Pd3Si4 in C2/m, biaxially strained by +2% in the (100) plane by DFT (r2SCAN) -> energy relative to the unstrained cell 9.200 meV/atom, mean in-plane stress, positive in tension 4.565 GPa
Li2MgSiS4 in I-4, -2% biaxial strain in the (001) plane by PET-MAD-S 1.6 (machine-learned potential) -> energy relative to the unstrained cell 2.207 meV/atom, mean in-plane stress, positive in tension -0.887 GPa
NaTaI6 in C2/m, (010)-plane biaxial strain: +2%, cell clamped out of plane by rev-vdW-DF2 -> energy relative to the unstrained cell 2.692 meV/atom, mean in-plane stress, positive in tension 0.557 GPa
Cd3MgS2Se2 in Cmmm, uniaxially strained by +1% along [010] by DFT (PBEsol) -> energy relative to the unstrained cell 0.599 meV/atom, uniaxial stress, positive in tension 1.033 GPa